Calculated properties

Within a mean-field microkinetic model on RPBE//rev-vdW-DF2 (worse than guessing on published processes), thermal ALD of cobalt on a Co(0001) surface from Co(tmeda)Cl$_2$ (tmeda = N,N,N',N'-tetramethylethylenediamine) followed by CH$_3$CH$_2$OH (doses: 10 Pa for 2 s then 100 Pa for 10 s, with 5 s purges, tmeda: tetramethylethylenediamine) (remark: this model missed its lab check; the model has no sink for the precursor's carbon, so any that stays limits growth; no growth of Co; that may be false, as this functional puts deposition too far uphill) is found to have a net Co deposition per ALD cycle at 100 °C of 0.00 atoms/nm², a net Co deposition per ALD cycle at 200 °C of 0.00 atoms/nm², a net Co deposition per ALD cycle at 300 °C of 0.00 atoms/nm² and a net Co deposition per ALD cycle at 400 °C of 0.00 atoms/nm².
Within DLPNO-CCSD(T)/CBS//B3LYP-D4 plus ωB97M-V/SMD solvation, the aqueous reaction HF + Si(NH2)3(NHSi(OH)3) → Si(NH2)4 + SiF(OH)3 (undissociated molecules at 1 mol/L in pure water, no explicit solvent) (remark: checked against only a few measurements; the continuum hydrates HF too weakly) is found to have a Δ$_r$G(25 °C) of -67.8 kJ/mol.
Within r2SCAN, an O atom (bonded to 1 In and 3 Zn; 2.68 Å from the defect) at an O vacancy with one H 2.5 Å away (charge -1; as H on metal; the missing O was bonded to 1 In and 3 Zn; the metals nearest to the vacant site are In at 1.6 Å, Zn at 1.8 Å, Zn at 1.8 Å, Zn at 2.1 Å and In at 3.4 Å) in amorphous oxide of In and Zn in the atomic ratio 1:2 (remark: such values missed their lab check; a learned potential made the glass; it may ionize in a larger cell; metals trap two of the electrons, and in HSE06 such forms are almost never as stable as charge +1) is found to have a nuclear quadrupole coupling constant C_Q of ¹⁷O of -3.30 MHz and an electric field gradient asymmetry parameter of 0.71.
A Ga atom (bonded to 5 O at 1.86 to 2.05 Å) in amorphous oxide of In and Ga in the atomic ratio 1:1 (non-defective cell, melt-quench realization 5) was studied in LAK on r²SCAN geometries (remark: such values missed their lab check; a learned potential made the glass), where its ⁷¹Ga quadrupolar coupling constant C_Q equals -14.4 MHz.
the reactant complex (RC) of the protolysis Ru(OH)F$_4$(g) + H$_2$O(g) → Ru(OH)$_2$F$_3$(g) + HF(g) (spin quartet) was studied in r²SCAN-D4//ωB97X-D3(BJ) (remark: not checked against measurements), where its ΔH_298 with respect to the isolated reactants equals -120.2 kJ/mol.
Al(CH3CH(CH2)CH3)3 adsorbed on Al-terminated RuAl(100) precovered with 6.2 CO per nm² (1.61 nm² cell) was studied in RPBE//rev-vdW-DF2 (remark: the same calculation in rev-vdW-DF2 missed its lab check on clean surfaces; the layer rearranges into a higher form than its reference, and a lower one may exist; an adsorbed state may be short-lived), where its surface binding energy of the adsorbate, E$_b$ (negative if bound) equals 1.43 eV.
Y$_{La}$–Hf$_{La}$ in A-type lanthanum(III) oxide (charge-state-specific ground-state geometry) was studied in HSE06 (remark: not checked against measurements), where its transition level ε(0/1-) measured from the VBM equals 4.89 eV, its shift per unit pressure of the (0/-1) defect level measured from the valence band edge, E$_T$ − E$_V$ equals 24 meV/GPa and its d[E$_C$ − ε(0/-1)]/dP equals -18 meV/GPa.
An ordered monolayer of the thiol C10H5F17S (R-SH → RS* + ½ H2, R = 1H,1H,2H,2H-perfluorodecyl) on bare TiC(100) (3.06 molecules per nm², 2 per cell) was studied in BEEF-vdW on rev-vdW-DF2 geometries (remark: this kind of calculation missed its lab check; such changes were mostly too negative), where its overlayer-induced change in work function ΔW equals -0.04 eV.
The reaction SiCl3* → SiCl2* + Cl* (further dissociation; following Si2Cl6 → SiCl3* + SiCl3*; the grafted Si is bonded to one O of the surface; SiCl3 = trichlorosilyl) on monoclinic-phase HfO$_2$(-111) with no adsorbates (cell cross-section 1.31 nm² parallel to the surface) was studied in transition-state theory on r²SCAN+rVV10 (remark: not checked against measurements), where its log k (base 10, s⁻¹), 100 °C equals 1.3, its log k (base 10, s⁻¹), 200 °C equals 3.5, its log k (base 10, s⁻¹), 300 °C equals 5.0 and its log k (base 10, s⁻¹), 400 °C equals 6.0.
the reaction Ir(EtCp)(chd)* → Ir(cyclo[C(CHCH3)CHCHCHCH])(chd)* + H* on Ir(211) precovered with 7.7 NH per nm² (1.82 nm² cell, chd: 1,3-cyclohexadiene) was studied in rev-vdW-DF2, where its d$_{TS}$(C-H), breaking bond equals 1.45 Å, its abs(ν$_{imag}$) at the TS, rigid slab equals 779 cm-1, its total net Bader charge of the adsorbed species in the TS geometry equals -0.34 e and its ΔE$_{ZPE}$‡ for the forward reaction equals -0.17 eV.
polar orthorhombic (Pca21) Hf0.5Zr0.5O2 with Lu on 6.25% of the cation sites and compensating vacancies on 1.56% of the O sites ((001) film at 0% biaxial strain, one quasi-random Hf15Zr15Lu2O63 cell, lowest unconstrained path found for polarization reversal in 32 formula units) was studied in r²SCAN+rVV10, where its volume per cation site at the transition state equals 33.84 Å³ and its theoretical energy band gap (at the transition state) equals 4.11 eV.
the gas-phase reaction HfHF$_3$ + H$_2$ → HfH$_2$F$_2$ + HF was studied in collision-limit rate theory on r²SCAN-D4//ωB97X-D3(BJ) (remark: the same calculation in ωB97M-V missed its lab check on rates; no saddle was found, and the real rate may be far lower), where its log10 of an upper bound on the high-pressure-limit rate coefficient in cm³ molecule⁻¹ s⁻¹ at 100 °C equals -40.5, its log10 of an upper bound on the high-pressure-limit rate coefficient in cm³ molecule⁻¹ s⁻¹ at 200 °C equals -33.6, its log10 of an upper bound on the high-pressure-limit rate coefficient in cm³ molecule⁻¹ s⁻¹ at 300 °C equals -29.1 and its log10 of an upper bound on the high-pressure-limit rate coefficient in cm³ molecule⁻¹ s⁻¹ at 400 °C equals -26.0.
Within LAK on r²SCAN geometries, an O atom (bonded to 2 In and 1 Ga; to 2 In and 2 Ga without the defect; 3.34 Å from the defect) at an O vacancy (charge +2; the missing O was bonded to 3 In; nearest metals In at 2.0 Å, In at 2.3 Å, In at 2.4 Å, Ga at 3.1 Å and Ga at 3.4 Å) in non-crystalline In–Ga–Zn oxide with [In]:[Ga]:[Zn] = 3:2:1 (remark: such values missed their lab check; a learned potential made the glass) is found to have a nuclear quadrupole coupling constant C_Q of ¹⁷O of 3.35 MHz.
a shorted capacitor of polar (Pca21) Hf0.5Zr0.5O2 (111) between Ir(111) electrodes (6 cation planes thick, ordered alloy, fcc Ir strained to fit the film, abrupt single-domain model, polarization counted from cubic fluorite, with 1/2 O removed and 1/2 N added for each outermost cation at its top interface, polarized toward the top interface) was studied in PBEsol on r²SCAN+rVV10 geometries (remark: not checked against measurements), where its electric field in the film perpendicular to the interfaces (positive in the polarisation direction) equals -2.1 MV/cm.
Within ωB97M-V//ωB97X-D3(BJ), the reactant complex of the gas-phase reaction Ru(acac)2(CO) + C6H5OH → RuH(OC6H5)(acac)2(CO) (singlet; second reactant: a molecular model of a phenolic hydroxyl; surface modeled: an oxidised carbon mask, or a resist; acac: acetylacetonate) (remark: not checked against measurements) is found to have a ΔH_298 with respect to the isolated reactants of -87.5 kJ/mol.
Within r²SCAN+rVV10, the band of the rock of GeH3 bonded to Ge (2 modes per cell) at the reacting site after the step GeH4(g) → GeH3* + H* (at the two atoms of one dimer (bare Ge and bare Ge)) on clean Ge(001)-(2×1) surface (cell covering 2.6 square nanometres) (remark: the product may have lower forms) is found to have an intensity-weighted mean harmonic frequency of 461 cm-1 and a harmonic band position after H → D exchange of 336 cm-1.
nitrogen substituting for oxygen together with added hydrogen near the amorphous HfO$_2$/amorphous InGa$_3$Zn$_2$O$_8$ interface (2.3 Å into the a-InGa$_3$Zn$_2$O$_8$ from interface 1) was studied in HSE06 (remark: one site in one model; a metastable level; the glass itself may hold the carrier; the passivant doesn't stay bonded at the defect; includes a wider rearrangement of the stack; its depth differs with its charge; this method missed its lab check), where its (+5/+4) charge transition level above the a-InGa$_3$Zn$_2$O$_8$ VBM equals 2.33 eV and its (+4/+2) charge transition level above the a-InGa$_3$Zn$_2$O$_8$ VBM equals 2.12 eV.
Within r²SCAN ΔSCF on r²SCAN+rVV10 geometries, a C atom (in C8H23HfN4; bonded to 2 H and N, and to C of the surface) of reacted Hf(NMe2)4 (split into C8H23HfN4 (on C) and H (on C)) on diamond(100)-2×1, clean, symmetric-dimer model (adsorbed at an areal density of 0.99/nm²) (remark: not checked against measurements; other products may be lower) is found to have a C 1s core-level shift (CLS) vs. C bonded to 3 H and N in gas-phase TDMAH, averaged over 8 such atoms of 0.27 eV, an initial-state component of the C 1s core-level shift (CLS) with respect to C bonded to 3 H and N in the free Hf(NMe2)4 molecule, averaged over the 8 such atoms of 2.02 eV and a screening contribution to the C 1s CLS relative to gas-phase TDMAHf (C bonded to 3 H and N, averaged over 8 such atoms) of -1.75 eV.
Within RPBE//rev-vdW-DF2, the Si$_3$H$_8$* → SiH$_3$SiHSiH$_3$* + H* step on a CoSi(100) slab with Co/Si termination and 1.3 iPr-amd per nm² already adsorbed (1.56 nm² cell, iPr-amd: N,N'-diisopropylacetamidinate) is found to have a reverse E$_a$ relative to isolated adsorbed products of 0.07 eV and a TS energy vs. gas-phase reactant of -0.80 eV.
A Ga atom (bonded to 4 O; to 5 O without the defect; 2.86 Å from the defect) at interstitial H (charge +1; as a hydroxyl; nearest metals Ga at 2.4 Å, Ga at 2.4 Å, Ga at 2.4 Å, Ga at 2.5 Å and Ga at 2.9 Å) in amorphous oxide of Ga and Zn in the atomic ratio 5:1 was studied in r2SCAN (remark: such values missed their lab check; a learned potential made the glass), where its ⁷¹Ga quadrupolar coupling constant C_Q equals -7.1 MHz and its electric field gradient asymmetry parameter equals 0.46.
interstitial fluorine in amorphous gallium zinc oxide (Ga:Zn = 1:1) (mean over 5 sites with 1 Ga + 1 Zn around the defect's anion) was studied in HSE06 (remark: a learned potential made the glass; not checked against measurements; a lower hop is often missed; one hop doesn't show how mobile it is), where its minimum F jump barrier, charge state -1 equals 1.12 eV.
the decomposition of HCHO* to CH$_2$* + O* on the (0001) surface of ruthenium precovered with ethylbenzene at 1.3 molecules per square nanometer (1.59 nm² cell, PhEt: ethylbenzene) was studied in harmonic transition-state theory on r²SCAN+rVV10//rev-vdW-DF2 (remark: the same calculation in rev-vdW-DF2 missed its lab check on clean surfaces' barriers), where its log10 k$_{fwd}$ (s⁻¹) at 200 °C equals 1.0, its log10 k$_{fwd}$ (s⁻¹) at 300 °C equals 3.2, its log10 k$_{fwd}$ (s⁻¹) at 400 °C equals 4.7 and its log10 k$_b$ (s⁻¹ per site, unit coverages) at 300 °C equals -6.9.
Within r²SCAN on HSE06 geometries, Si$_{Ge}$–As$_{Ge}$ in tetragonal germanium oxide (charge 0, spin 1/2, about C2v symmetry, nucleus: Si with 6 O at 1.78 to 1.86 Å, part of the defect, 2.86 Å from the atom with the most spin) (remark: this charge is never the stable one) is found to have a Voronoi atomic spin population ρ of 0.005 electrons.
Within rev-vdW-DF2, the band of the N-H stretch of hydrogen-bonded NH2 bonded to Hf and Si (one mode per cell) at the reacting site after the step N-H* + HfI4 → N-HfI3* + HI on β-Si$_3$N$_4$(0001) surface terminated with 6.0 NH$_2$ and 6.0 NH per nm² (cell covering 1.5 square nanometres) (remark: not checked against measurements; the product may have lower forms) is found to have an infrared intensity per cell for polarization perpendicular to the surface of 18 km/mol.